Simulation summary

DFT (r2SCAN) predicts that a Zn atom (bonded to 4 O; 2.82 Å from the defect) at interstitial H (charge -1; as a hydroxyl; nearest metals Zn at 2.3 Å, Zn at 2.3 Å, Zn at 2.5 Å, Zn at 2.6 Å and Zn at 2.8 Å) in amorphous In-Ga-Zn-O (In:Ga:Zn = 2:1:3) (remark: not checked against measurements; a learned potential made the glass; metals trap two of the electrons, and in HSE06 such forms are almost never as stable as charge +1; includes a lasting rearrangement of the glass; without the cell's charged background, about 0.2 eV higher per unit of positive charge; with the core hole its sign may differ) has an initial-state Zn 1s binding-energy shift (relative to its element's mean in the defect-free film) of -0.31 eV and an initial-state Zn 1s binding-energy shift (relative to the same atom without the defect) of -0.01 eV.